Calculated properties

DFT-r2SCAN predicts that intermetallic Sr2Au3Ga4Al in P-4m2, No. 115 has a C11 of 120 GPa, a C12 of 36.3 GPa, a C13 of 65.3 GPa, a C33 of 112 GPa and a C66 of 23.0 GPa.